DFT results

With PBEsol, we obtain for H occupying one O lattice site in an orthorhombic-phase Hf0.5Zr0.5O2 stack with W(001) contacts on both sides (d = 1.9 Å from the electrode's outermost plane, interface 1, 2 Hf + 1 W coordination, 7.5×10¹³ cm^-2) (remark: one site in one model; not checked against measurements) a formation energy with E_F at the electrode Fermi level, relative to H2 and O2 molecules of 4.18 eV.
Calculations on Al on Pt's site in a stack of monoclinic HfO2(010) between Pt(111) electrodes (at interface 1 in the electrode's terminating plane, bound to 1 O + 9 Pt, defect density 9.4×10¹³ per cm²) with PBEsol (remark: one site in one model; not checked against measurements) yield a formation energy at the electrode's Fermi level (against fcc Al and fcc Pt) of -3.13 eV.
Calculations on an O vacancy in a stack of amorphous HfO2 and amorphous SiO2 between TiN(001) electrodes with 1.7 more O per nm² (9.0 Å from the electrode's outer plane at interface 2 (with the amorphous SiO2) and 1.8 Å from the boundary between the oxides, in the amorphous SiO2, at a site bonded to 2 Si, 8.6×10¹³ per cm²) with LAK (remark: one site in one model; only metastable here; not checked against measurements) yield a formation energy at the metal gate Fermi level, chemical potential from O2 molecules of 5.64 eV, an E_scav(O), this site → interstitial in the electrode interior (negative = exothermic) of 7.38 eV, a scavenging energy for moving this site's O into an existing N vacancy in the electrode (negative = favourable) of 1.16 eV and a relocation energy of oxygen from this site to the nearest interface (negative if favorable) of 2.88 eV.
With LAK, we obtain for La_Hf in a stack of (001)-oriented m-HfO2 between (001)-oriented Ti3AlC electrodes (in monoclinic HfO2, 5.3 Å from the outermost electrode layer at interface 1, site with 7 O nearest neighbours, areal density 7.5×10¹³ cm⁻²) (remark: one site in one model; far spins add noise; not checked against measurements) an energy of formation with respect to double hexagonal close-packed lanthanum and hexagonal close-packed hafnium, with the Fermi level set by the electrode of 0.43 eV.
Calculations on an oxygen vacancy in an O-excess (6.2 nm⁻²) stack of amorphous Al2O3 between Mo(110) electrodes (interface 2, a-Al2O3 side, 5.9 Å from the electrode's surface plane, site bonded to 3 Al, 8.9×10¹³ /cm²) with LAK (remark: one site in one model; not checked against measurements) yield a formation energy at the metal gate Fermi level, chemical potential from O2 molecules of 6.65 eV, an E_scav(O), this site → interstitial in the electrode interior (negative = exothermic) of 5.62 eV and a relocation energy of oxygen from this site to the nearest interface (negative if favorable) of 2.58 eV.
With HSE06, we obtain for Al occupying one N lattice site in an orthorhombic-phase Hf0.5Zr0.5O2 stack with TiN(111) top and bottom electrodes and excess O at an areal density of 5.6 nm⁻² (electrode surface layer at interface 1, local coordination 6×Ti, areal concentration 6.3×10¹³ cm⁻²) (remark: one site in one model; the defect moves or rebonds away from this site; run without spin; a hybrid's energy for a metal is a doubtful reference; not checked against measurements) a formation energy at the electrode's Fermi level (against fcc Al and N2 molecules) of 6.71 eV.
Calculations on H_i in an amorphous-HfO2 stack bounded by W(110) electrodes, with 6.2 more O atoms per nm² (separation of 1.2 Å from the electrode's top atomic plane facing interface 1, areal concentration 8.8×10¹³ cm⁻²) with HSE06 (remark: one site in one model; not checked against measurements) yield a formation energy at the metal gate Fermi level, chemical potential from H2 molecules of -0.51 eV.
With PBEsol, we obtain for oxygen vacancy in Ru(0001)/a-HfO2/Ru(0001) stack (interface 2, a-HfO2 side, 3.3 Å from the electrode's surface plane, site bonded to 3 Hf, 10.5×10¹³ /cm²) (remark: one site in one model; not checked against measurements) a formation energy at the metal gate Fermi level, chemical potential from O2 molecules of 4.25 eV, an E_scav(O), this site → interstitial in the electrode interior (negative = exothermic) of 5.04 eV and a relocation energy of oxygen from this site to the nearest interface (negative if favorable) of 1.05 eV.
Calculations on interstitial F in a stack of monoclinic HfO2(001) sandwiched between TaC(001) electrodes (separation of 2.3 Å from the electrode's top atomic plane facing interface 1, areal concentration 7.5×10¹³ cm⁻²) with PBEsol (remark: one site in one model; not checked against measurements) yield a formation energy at the metal gate Fermi level, chemical potential from F2 molecules of -4.18 eV.
Calculations on substitutional La on the Ti site in the TiN(001)/m-HfO2(010)/TiN(001) MIM stack, O-rich by 3.7 per nm² (at interface 1 in the electrode's terminating plane, bound to 5 N + 1 O, defect density 9.4×10¹³ per cm²) with HSE06 (remark: one site in one model; a hybrid's energy for a metal is a doubtful reference; not checked against measurements) yield an energy of formation with respect to double hexagonal close-packed lanthanum and hexagonal close-packed titanium, with the Fermi level set by the electrode of 1.65 eV.
With PBEsol, we obtain for interstitial O in a stack with an a-Al2O3 dielectric and W(110) top and bottom electrodes (3.5 Å deep in the electrode from interface 1, areal density 8.8×10¹³ cm⁻²) (remark: one site in one model; not checked against measurements) a formation energy at the metal gate Fermi level, chemical potential from O2 molecules of 0.08 eV.
Calculations on interstitial nitrogen in an amorphous Al2O3 stack between TiN(001) electrodes, enriched by 5.2 O per nm² (separation of 1.0 Å from the electrode's top atomic plane facing interface 1, areal concentration 8.6×10¹³ cm⁻²) with LAK (remark: one site in one model; includes another atom's leaving its site; not checked against measurements) yield a formation energy at the metal gate Fermi level, chemical potential from N2 molecules of 1.51 eV.